Simulation summary

- triclinic Y3In3Se2S4 [P1]: hybrid DFT (HSE06) (remark: doubtful: it includes the strain energy of another functional's geometry) mixing energy relative to YInSe2 and YInS2 in the R3m structure 0.833 meV per atom